Calculated properties

At the r2SCAN with independent particles and G0W0's gap, at 193 nm level, ordered Mg0.5Zn0.5Al2O4 (R-3m) (gap: G0W0, wavelength: 193, thickness: 500) shows a refractive index at 193 nm, if that lies below the direct gap of 1.78 and a birefringence at 193 nm, if that lies below the direct gap of 0.002.